CuAu-ordered Ga₂AsSb, (001)-plane biaxial strain: +1.2% by DFT (LDA) -> softest optical mode frequency at q = 0 (negative if unstable) 59.36 1/cm
spinel CdCr2S4 in Fd-3m, +1% biaxial strain in the (001) plane by PET-OMat-S (machine-learned potential) -> softest optical mode frequency at q = 0 (negative if unstable) 85.58 1/cm
hcp Au in P63/mmc, -0.5% biaxial strain in the (11-20) plane by EAM (force field) -> softest optical mode frequency at q = 0 (negative if unstable) 50.74 1/cm
K₄SnS₄ in P4̄3m, No. 215 by DFT-PBEsol -> softest optical mode frequency at q = 0 (negative if unstable) 45.17 1/cm, average ε_∞ 3.703, directionally averaged long-wavelength refractive index 1.924, birefringence (n_e − n_o) 0.000
hcp Cd by DFT-PBEsol -> softest optical mode frequency at q = 0 (negative if unstable) 41.50 1/cm
PbZnSSe in P3m1, -3% uniaxial strain along [0001] by rev-vdW-DF2 -> softest optical mode frequency at q = 0 (negative if unstable) 14.26 1/cm
WMoS₄, 2D slab, under an in-plane biaxial strain of -1% by PET-OMAD-S (machine-learned potential) -> softest optical mode frequency at q = 0 (negative if unstable) 141.5 1/cm
Pb₂FeTaO₆ in P4/mmm, No. 123 by PET-OMat-S (machine-learned potential) (remark: not the ground state) -> softest optical mode frequency at q = 0 (negative if unstable) -89.63 1/cm
Ba₂YTaO₆ in P4/mmm, No. 123 by MACE-MPA-0+D3(BJ) (machine-learned potential) -> softest optical mode frequency at q = 0 (negative if unstable) -175.9 1/cm
CaZn₂P₂ in P3̄m1, No. 164, uniaxially strained by -3% along [0001] by DFT-PBEsol -> softest optical mode frequency at q = 0 (negative if unstable) 93.24 1/cm
Ga₇N₂P₅ in R3m, No. 160 by GFN1-xTB (tight binding) -> softest optical mode frequency at q = 0 (negative if unstable) 39.25 1/cm
Li₄Cl₃Br in Cmmm, No. 65, uniaxially strained by -3% along [100] by PET-OMAD-S (machine-learned potential) -> softest optical mode frequency at q = 0 (negative if unstable) 94.78 1/cm